orthorhombic ordered Zn0.25Cd0.25Hg0.5S0.75Se0.25 [No. 25] / DFT-LDA / bulk modulus: 67 GPa
S [Pm-3m] / PBE+D3(BJ) / bulk modulus: 91 GPa; vs observed: S (orthorhombic, Fddd): bulk modulus = 7.7 GPa
NiCdSb4 [P21/c] / PET-OMat-S (machine-learned potential) / bulk modulus: 64 GPa
La3Sc [Pm-3m] / MACE-MPA-0 (machine-learned potential) / bulk modulus: 32 GPa
GeSiO4 [Cmmm] / MACE-MPA-0+D3(BJ) (machine-learned potential) / bulk modulus: 258 GPa
monoclinic ordered Cd0.5Hg0.5Cl2 [No. 12] / PET-OMat-S+D3(BJ) (machine-learned potential) / bulk modulus: 21 GPa
rhombohedral Pb2CGe [No. 160] / SevenNet-l3i5 (machine-learned potential) / bulk modulus: 42 GPa
Mg3Se2S [Cmc21] / MACE-MPA-0 (machine-learned potential) / bulk modulus: 48 GPa